First-principles data

Formula & Symmetry & Case & Method & Remark & γ_surf [J/m²] \\
\hline
(010)-oriented monoclinic Co3PdSiGe3 surface & Cm, No. 8 & slab thickness = 8.9 Å & GAM & doubtful: it includes the strain energy of another functional's geometry & 1.38 \\